DFT results

HSE06 gives a Si dangling bond (backed by three Si, a model of the Pb1 centre) near the interface of SiO2 on Si(001) (model 2) (1.1 Å into the Si from interface 2, total charge -1, reaction: Si-H + H in a bond of the channel → bare Si + H2) (remark: one path at one site in one model; the bonds that change differ from those named; this method missed its lab check) an energy of the initial state relative to the neutral dangling bond alone, H2 in the gas and an electron at the conduction edge of Si of 0.31 eV, an energy of the transition state relative to the neutral dangling bond alone, H2 in the gas and an electron at the conduction edge of Si of 0.99 eV and an energy of the final state relative to the neutral dangling bond alone, H2 in the gas and an electron at the conduction edge of Si of 0.29 eV.